Gd8V7O24 (P-1) was studied in r2SCAN, where its atomic volume equals 11.6 Å³ per atom. Within r2SCAN+rVV10, rhombohedral NaTaB3 (No. 166) is found to have an atomic volume of 11.5 Å³ per atom. tetragonal Co3Ni2Al3 (No. 123) was studied in r2SCAN, where its atomic volume equals 11.6 Å³ per atom. monoclinic FeCoAs4 (No. 10) was studied in r2SCAN, where its atomic volume equals 15.3 Å³ per atom. Within r2SCAN, triclinic Pb8Cr7PoO32 (No. 1) is found to have an atomic volume of 15.1 Å³ per atom. Bi2Mg15Cd8Se23 (P1) was studied in HSEsol, where its atomic volume equals 27.3 Å³ per atom. Within r2SCAN+rVV10, monoclinic Mo2Re3O2N8H5 (No. 8) is found to have an atomic volume of 9.1 Å³ per atom. Within r2SCAN, tetragonal Mg2HgF6 (No. 136) is found to have an atomic volume of 12.7 Å³ per atom. Ba2WO2N2 (P21/c) was studied in r2SCAN, where its atomic volume equals 19.0 Å³ per atom. Within r2SCAN+rVV10, triclinic Zn11PdTe8Se4 (No. 1) is found to have an atomic volume of 25.9 Å³ per atom. Within r2SCAN, tetragonal Ba2HfTi4O7N2 (No. 139) is found to have an atomic volume of 12.6 Å³ per atom. Within r2SCAN+rVV10, monoclinic PtSbI (No. 11) is found to have an atomic volume of 28.9 Å³ per atom. tetragonal MgCd2BeS4 (No. 82) was studied in HSE06, where its atomic volume equals 21.4 Å³ per atom. Within r2SCAN+rVV10, monoclinic GaAlTe3 (No. 9) is found to have an atomic volume of 31.6 Å³ per atom. Within r2SCAN, cubic Cu6InO8 (No. 225) is found to have an atomic volume of 12.7 Å³ per atom. Within HSEsol, orthorhombic ZnBe2O3 (No. 36) is found to have an atomic volume of 8.0 Å³ per atom. V5B2HS (I4/mcm) was studied in r2SCAN, where its atomic volume equals 9.6 Å³ per atom. tetragonal Ac4SbAs2N (No. 122) was studied in r2SCAN, where its atomic volume equals 31.9 Å³ per atom. orthorhombic Pt3GaGe5 (No. 44) was studied in r2SCAN, where its atomic volume equals 17.9 Å³ per atom. orthorhombic InGaS3 (No. 36) was studied in rev-vdW-DF2, where its atomic volume equals 22.6 Å³ per atom. Within r2SCANh, tetragonal PbGe8Si7S32 (No. 81) is found to have an atomic volume of 23.7 Å³ per atom. BiGaHfSnO8 (Imm2) was studied in r2SCAN, where its atomic volume equals 12.1 Å³ per atom. Hg3ScHf5N5 (P3m1) was studied in r2SCAN, where its atomic volume equals 14.4 Å³ per atom. Within r2SCAN, tetragonal Zr3Te (No. 82) is found to have an atomic volume of 23.0 Å³ per atom.